Simulation summary

1. LiMg₁₁HgAu₅Al₆O₂₄ in P1̄: r2SCAN with independent particles and HSE06's gap, at 589 nm birefringence at 589 nm, if that lies below the direct gap 0.460, refractive index at 589 nm, if that lies below the direct gap 2.42
2. RbAsP2O7 in C2: r²SCAN formation energy -2.08 eV per atom